Al₄CoPt (I422, tetragonal)
functional: MACE-MPA-0 (machine-learned potential)
remark: without LO-TO splitting
top zone-centre optical mode: 325 cm⁻¹

NiAs-type AlP (P63/mmc), +1% biaxial strain in the (0001) plane, other dimensions held
functional: PBEsol
remark: without LO-TO splitting
top zone-centre optical mode: 433 cm⁻¹

MoWO6 (P4mm), -0.8% biaxial strain in the (001) plane
functional: PBE
remark: without LO-TO splitting
top zone-centre optical mode: 1010 cm⁻¹

Cu₄OS (P4̄3m, cubic)
functional: PBEsol
remark: without LO-TO splitting
top zone-centre optical mode: 603 cm⁻¹

beta-brass (CuZn) (Pm-3m)
functional: PBEsol
remark: without LO-TO splitting
top zone-centre optical mode: 217 cm⁻¹

HfO₄Sn (Cmmm, orthorhombic)
functional: SCAN
remark: without LO-TO splitting
top zone-centre optical mode: 793 cm⁻¹

ordered In₀.₇₅Ga₀.₂₅Se₀.₇₅S₀.₂₅ (P3m1, trigonal), +3% isotropic strain within the (0001) plane
functional: PET-MAD-S 1.6+D3(BJ) (machine-learned potential)
remark: without LO-TO splitting
top zone-centre optical mode: 270 cm⁻¹

HfS₂Se₂Sn (P2/m, monoclinic), +1.5% isotropic strain within the (100) plane
functional: PET-OMat-S+D3(BJ) (machine-learned potential)
remark: without LO-TO splitting
top zone-centre optical mode: 295 cm⁻¹